Computed values

compound	space group	case	method	remark	result
hexagonal NbW2CN2	P-6m2, #187	under biaxial strain of -0.8% in the (0001) plane	DFT (PBEsol)	-	volume 10.2 Å³ per atom
ZrN	P63/mmc	started as P63/mmc	DFT (PBEsol)	doubtful	mean Fermi velocity 4.744 10⁵ m/s
hexagonal ZrSiC2	P6_3mc, #186	-	DFT (PBE)	-	lattice constant a 3.374 Å; lattice constant c 10.93 Å; density 4.417 g/cm³; mean distance to the nearest neighbour 1.962 Å
rhombohedral Hf2Zr2C3N	R-3m, #166	under biaxial strain of +1.6% in the (10-10) plane	DFT (PBE)	-	volume 12.9 Å³ per atom
tetragonal Ag6InSi (silver indium silicide)	P4/mmm, #123	-	DFT (PBE)	-	density of states within about 0.2 eV of the Fermi level 0.286 states/eV per atom
monoclinic intermetallic Li2Ag3In3	Cm, #8	under biaxial strain of +3% in the (001) plane	DFT (PBE)	-	density 7.066 g/cm³; mean distance to the nearest neighbour 2.862 Å; shortest distance from In to its first shell of neighbours 2.814 Å; strain normal to the (001) plane -2.103 %
Al2AsSb	P-4m2	on the lattice of Ga2AsSb	MACE-MPA-0 (machine-learned potential)	without LO-TO splitting	highest zone-center phonon frequency 306 cm⁻¹
orthorhombic Cd2PbSnS4 (cadmium lead tin sulfide)	Cmmm, #65	-	DFT (PBE)	doubtful: it includes the strain energy of another functional's geometry	formation energy -0.45 eV per atom